Computed values

* Al₄TeSeS₂ [#156], Cl-for-S substitution (Cl(S)) (site 1 of 2), sublattice concentration 1/8: r²SCAN0 calculated gap between filled and empty levels 0.000 eV
* CaAg [Cmcm], Va$_\text{Ag}^{×}$ defect, 24-atom host supercell, Ca-rich regime: MACE-MPA-0 (machine-learned potential) formation energy 0.1 eV
* WGeSi (110) [I4mm], d$_{slab}$ = 11.6 Å: RPBE (remark: doubtful: it includes the strain energy of another functional's geometry) surface energy 1.8 J/m2
* GeSi4C5 [I-4m2], neutral Si-on-Ge antisite, 50-atom cell, from the pure elements: PW91 (remark: doubtful: it includes the strain energy of another functional's geometry) formation energy -1.5 eV
* WSSe [P$\bar{3}$m1], free-standing 2D crystal, 1 monolayer: HSEsol (remark: doubtful) ionization potential 6.3 eV
* MgO [Fm-3m], (001) surface, 6.3 Å film: rSCAN electron affinity 1.4 eV [lab value: MgO (Fm-3m): electron affinity 1 eV]
* TiSiC$_{2}$ [P3m1], P$_\text{C}$ defect (site 6 of 6), 1-in-24 replacement: PBEsol substitution energy 1.0 eV
* Y$_{4}$Sb$_{2}$S$_{3}$ [P$\bar{6}$m2], Ge$_\text{Sb}$ defect (site 1 of 2), doped with 25% germanium: rSCAN (remark: doubtful) net spin moment of the cell 0.185 μB, largest spin moment on one atom 0.021 μB
* Ga$_{4}$TeS$_{3}$, free-standing 2D crystal: PBE energy of mixing from GaS and GaTe as such sheets 34.94 meV/atom
* Mo$_{2}$S$_{2}$SeTe [P3m1], Va$_\text{S}^{×}$ defect (site 2 of 2), relative to the pure elements, supercell of 24 atoms: LDA formation energy 4.0 eV
* CoPt$_{3}$Ni$_{2}$ [P4/mmm]: PBEsol bulk modulus 252 GPa
* MnNi2In [Fm-3m], neutral Ni-on-Mn antisite, 32-atom cell, from the pure elements: PET-OMat-S (machine-learned potential) formation energy 0.4 eV